Computed values

low-temperature triclinic IrTe2(001) slab, film 8.5 angstroms in thickness; r2SCAN; mean distance to the nearest neighbour: 2.598 Å; distance between the film's outermost nuclei: 6.263 Å; shortest distance between two atoms: 2.540 Å
Ta2WMoO11 [R3m]; rVV10; mean electron mass: 0.73 electron masses
Ge2Si7C(11-20) slab [R3m], film 5.6 angstroms in thickness; vdW-DF; work function: 4.94 eV
Hf2Si [I4/mcm], Sc substituting for Hf, 1 in 16; PBEsol; density of states within about 0.4 eV of the Fermi level: 0.547 states/eV per atom
Pd7Al3(110) slab [C2/m], film 15.4 angstroms in thickness; r2SCAN+D3(BJ); density of states within about 0.2 eV of the Fermi level: 0.329 states/eV per atom
SrAg2Al2(100) slab [I4/mmm], film 8.7 angstroms in thickness; LDA (remark: doubtful); density of states within about 0.2 eV of the Fermi level: 0.630 states/eV per atom
BaCd [Pm-3m], (110) surface, 14.7 Å film; r2SCAN; mean distance to the nearest neighbour: 3.579 Å; distance between the film's outermost nuclei: 12.07 Å; shortest distance between two atoms: 3.523 Å
ScPtAgZn [F-43m], (110) surface, 11.3 Å film; r2SCAN; surface energy: 1.13 J/m²
Nb4W3Mo4(110) slab [C2/m], film 13.3 angstroms in thickness; PET-OMAD-S (machine-learned potential); surface energy: 3.02 J/m²
TaNb3As2P2 [Cm]; PBEsol; shear modulus (Hill average): 105.3 GPa; Young's modulus (Hill average): 267.3 GPa; Poisson's ratio (Hill average): 0.269; longitudinal speed of sound in a polycrystal: 6.246 km/s; transverse speed of sound in a polycrystal: 3.512 km/s; elastic Debye temperature: 458.7 K
Mn3N(11-20) slab [P-6m2], film 3.8 angstroms in thickness; r2SCAN (remark: doubtful); surface energy: 1.20 J/m²
wurtsalt ZnZrN2(11-20) slab [P3m1], film 4.9 angstroms in thickness; r2SCAN+rVV10; surface energy: 1.92 J/m²